First-principles data

Crystal  Case  Functional  Remark  Lower limit of log10 of the uptake rate on W(110) over that on Si2N2O (350 °C)  Upper limit of log10 of the uptake rate on W(110) over that on Si2N2O (350 °C)
bare W(110) versus amorphous Si2N2O with 1.7 NH2, 3.4 OH and 3.4 NH per nm²  initial uptake of tetrakis(dimethylamido)hafnium after the inhibitor aniline (100 Pa; a layer with a one-molecule gap in each cell wherever it stays), at 10 Pa precursor  transition-state theory on r2SCAN+rVV10 (no better than guessing on published processes)  this method missed its lab check on sticking probabilities; first steps on ideal surfaces, not a film's selectivity; one patch of a glass that a learned potential made; the limits are for a further step that takes 1 s or no time; the slab has a lower form; this approach missed its lab check on selectivity; uptake on W(110) may be too high  2.0  3